Simulation summary

compound & case & functional & remark & harmonic ΔG$_{ads}$ at 200 °C, 10 Pa [eV] & harmonic ΔG$_{ads}$ at 300 °C, 10 Pa [eV] & harmonic ΔG$_{ads}$ at 400 °C, 10 Pa [eV] \\
\hline
O$_{2}$ adspecies on the Si termination of tetragonal MoSi$_{2}$(112) & - & rev-vdW-DF2 & this method missed its lab check on binding energies; the surface itself rearranges; some starts fell apart, so it may be short-lived & -1.11 & -0.87 & -0.62 \\
AlH$_{2}$F/Rh(111) adsorption system & - & r²SCAN+rVV10//rev-vdW-DF2 & the same calculation in rev-vdW-DF2 missed its lab check on binding energies; a bond is so stretched that an adsorbate may be little more than its pieces; the slab's lower magnetic state isn't used & -2.90 & -2.66 & -2.42 \\
SiH$_{3}$F/Mo(111) adsorption system & - & rev-vdW-DF2 & this method missed its lab check on binding energies; some starts fell apart, so it may be short-lived & -0.36 & -0.12 & 0.12 \\
CH2CHCHO adsorbed on Ru(0001) & - & r²SCAN+rVV10//rev-vdW-DF2 & the same calculation in rev-vdW-DF2 missed its lab check on binding energies & -1.50 & -1.22 & -0.94 \\
SiCl3CH2CHCH2 adsorbed on Co/Si-terminated CoSi2(110) & - & rev-vdW-DF2 & this method missed its lab check on binding energies & 0.13 & 0.44 & 0.75 \\
SiH3N(CH3)2 adsorbed on Si-terminated TaSi2(10-12) & - & optB88-vdW//rev-vdW-DF2 & the same calculation in rev-vdW-DF2 missed its lab check on binding energies; some starts fell apart, so it may be short-lived & -0.01 & 0.29 & 0.59 \\
CH$_{3}$ adspecies on the Si termination of tetragonal WSi$_{2}$(112) & - & rev-vdW-DF2 & this method missed its lab check on binding energies & -1.66 & -1.42 & -1.19 \\
Cl atom adsorbed on the Al/Sc-terminated (111) surface of Al$_{3}$Sc & - & optB88-vdW//rev-vdW-DF2 & the same calculation in rev-vdW-DF2 missed its lab check on binding energies & -3.05 & -2.85 & -2.65 \\
HCN/C49-TiSi$_{2}$(021) (Si-terminated, a < c < b) & - & RPBE//rev-vdW-DF2 & the same calculation in rev-vdW-DF2 missed its lab check on binding energies & 0.15 & 0.42 & 0.68 \\
Al(acac)I2 adsorbed on Al/Ir-terminated IrAl(110) & acac: acetylacetonate & optB88-vdW//rev-vdW-DF2 & the same calculation in rev-vdW-DF2 missed its lab check on binding energies; some starts fell apart, so it may be short-lived & -0.69 & -0.34 & -0.01 \\
BH2F adsorbed on Ir(211) & - & RPBE//rev-vdW-DF2 & the same calculation in rev-vdW-DF2 missed its lab check on binding energies; a bond is so stretched that an adsorbate may be little more than its pieces; some starts fell apart, so it may be short-lived & 0.42 & 0.66 & 0.91 \\
single-atom Cl adsorbate on the Cu(111) facet & - & rev-vdW-DF2 & this method missed its lab check on binding energies & -2.40 & -2.19 & -1.99 \\
Ru(chd)(CO)3 adsorbed on Ru/Si-terminated CsCl-type RuSi(110) & chd: 1,3-cyclohexadiene & rev-vdW-DF2 & this method missed its lab check on binding energies & 0.70 & 0.98 & 1.25 \\
CH$_{3}$N(CH$_{3}$)CHCH$_{2}$/NiAl(110) with mixed Al/Ni termination & - & rev-vdW-DF2 & this method missed its lab check on binding energies & 0.50 & 0.79 & 1.08 \\
AlHF$_{2}$ surface species on an Al$_{3}$Ta(110) slab with aluminum termination & - & RPBE//rev-vdW-DF2 & the same calculation in rev-vdW-DF2 missed its lab check on binding energies & -0.23 & 0.03 & 0.29 \\
cyclo[CH(SiCl3)CHCHCHCH] adsorbed on Si-terminated IrSi(011) (axes b < a < c) & - & r²SCAN+rVV10//rev-vdW-DF2 & the same calculation in rev-vdW-DF2 missed its lab check on binding energies & -0.68 & -0.37 & -0.06 \\